Simulation summary

compound, theory, remark, result
amorphous Ge40Sb9Te51, r²SCAN+rVV10, a learned potential made the glass; this method failed its lab check; its conductivities tend to be low, κ_AF at 300 K 0.174 W/m·K; heat diffusivity at 300 K 0.134 mm²/s
amorphous 33.3Ta2O5·40TiO2·26.7PbO, r²SCAN+rVV10, a learned potential made the glass, minimum thermal conductivity κ_min at 300 K from the Cahill model 0.75 W/m·K; Cahill–Pohl κ_min(T → ∞) 0.80 W/m·K; longitudinal sound velocity 4.02 km s⁻¹; transverse sound velocity 2.14 km s⁻¹
amorphous 50SnO2·23.3ZnO·11.1Ga2O3·15.6ZrO2, r²SCAN+rVV10, a learned potential made the glass, optical dielectric constant 4.19; static dielectric constant ε_0 15.4
amorphous 60.4SiO2·18.3Ta2O5·21.3HfO2, r²SCAN+rVV10, a learned potential made the glass, Born effective charge averaged over Hf atoms 4.65 e; Born effective charge averaged over O atoms -1.98 e; Born effective charge averaged over Si atoms 3.58 e; Born effective charge averaged over Ta atoms 5.12 e